HSE run on monoclinic hafnium oxide, S_O–N_i center (remark: S_O–N_i(+1) can rearrange into a lower defect; S_O–N_i can rearrange into a lower defect; a level of S_O–N_i may be missing) finished: metastable transition level above valence band (+2/+1) = 1.67 eV, metastable transition level below conduction band (+2/+1) = 4.02 eV